First-principles data

ZrSc5AlAs2 (Amm2) by hybrid DFT (HSE06) -> computed energy gap 0.00 eV
C8H4Br2O2 (C2/c) by HSE06+D3(BJ) -> computed energy gap 4.68 eV